DFT results

At the transition-state theory on optB88-vdW//r²SCAN+rVV10 level, tricarbonyl(trimethylenemethane)ruthenium adsorbed on non-crystalline SiO₂ with 4.1 surface OH groups per square nanometer (1.45 nm² periodic slab model) (remark: not checked against measurements; one patch of a glass that a learned potential made; the reference surface relaxed to a lower form; the slab has a lower form) shows a molecular desorption activation energy from the local Arrhenius slope at 250 °C of 0.95 eV, a log10 k_des (k_des in s⁻¹) for desorption of the intact molecule at 150 °C of 6.3, a log10 k_des (k_des in s⁻¹) for desorption of the intact molecule at 250 °C of 8.5, a log10 k_des (k_des in s⁻¹) for desorption of the intact molecule at 350 °C of 9.9 and a log10 k_des (k_des in s⁻¹) for desorption of the intact molecule at 450 °C of 11.0.

At the transition-state theory on optB88-vdW//r²SCAN+rVV10 level, HfCl4 adsorbed on a full inhibitor layer of 2,2,6,6-tetramethyl-3,5-heptanedione (enol) (bound by Hthd + NH2* → C11H19O2* + NH3; 1.7 per nm²), less one molecule per cell, on a-Si₃N₄ with 4.3 NH₂/nm² and 4.3 NH/nm² (1.16 nm² periodic slab model) (remark: not checked against measurements; one patch of a glass that a learned potential made; the reference layer relaxed to a lower form; the slab has a lower form; with estimated vibrations) shows a molecular desorption activation energy from the local Arrhenius slope at 250 °C of 1.98 eV, a log10 k_des (k_des in s⁻¹) for desorption of the intact molecule at 150 °C of -5.6, a log10 k_des (k_des in s⁻¹) for desorption of the intact molecule at 250 °C of -1.1 and a log10 k_des (k_des in s⁻¹) for desorption of the intact molecule at 350 °C of 2.0.